First-principles data

| Formula | Space group | System | Method | Density of electronic states g(E) within roughly 0.4 eV on either side of the Fermi level [states/eV per atom] |
|---|---|---|---|---|
| tetragonal BaPt2As2 | I4/mmm, #139 | neutral barium vacancy, 30-atom cell | HSE06 | 0.326 |